Crystal, Case, Theory, Remark, "E_t − E_v (+1/0), a-In3GaZn2O8 [eV]"
"Al substituting for In, with H added, near the a-HfO2/a-In3GaZn2O8 interface", at a depth of 1.5 Å in amorphous In3GaZn2O8 from interface 1, TASK, one site in one model; one charge is only metastable; the passivant doesn't stay bonded at the defect; its depth differs with its charge; the same calculation in HSE06 missed its lab check, 4.99
"substitutional aluminum (Al_In) near the interface in an amorphous Al2O3-on-In3GaZn2O8 stack, both layers amorphous", at a depth of 2.3 Å in amorphous In3GaZn2O8 from interface 1, HSE06, one site in one model; a metastable level; the glass itself may hold the carrier; this method missed its lab check, 0.89